gaseous Ga(NMe3), name: (trimethylamine)gallium; r2SCAN-D4//ωB97X-D3(BJ) (remark: not checked against measurements); ionisation energy (vertical) 4.92 eV; adiabatic IP 4.85 eV